[r2SCAN meta-GGA] SrCa2AsN in P4/mmm: electron Frohlich coupling = 1.33, electron polaron binding = 39 meV, electron polaron mass = 0.31 m_e, hole Frohlich coupling = 1.39, hole polaron binding = 40 meV, hole polaron mass = 0.36 m_e
[r2SCAN meta-GGA] Rb2Zn(H2P2O7)2·2H2O in P-1, no. 2: electron Frohlich coupling = 3.35, electron polaron binding = 184 meV, electron polaron mass = 1.0 m_e, mean longitudinal polar phonon = 52 meV
[r2SCAN meta-GGA] Zn2Sn3O8 in C2/m, no. 12: electron Frohlich coupling = 1.11, electron polaron binding = 73 meV, electron polaron mass = 0.30 m_e, hole Frohlich coupling = 4.01, hole polaron binding = 280 meV, mean longitudinal polar phonon = 65 meV
[r2SCAN meta-GGA] LiSrP in P63/mmc, no. 194: electron Frohlich coupling = 1.41, electron polaron binding = 48 meV, electron polaron mass = 0.65 m_e, hole Frohlich coupling = 1.25, hole polaron binding = 42 meV, hole polaron mass = 0.59 m_e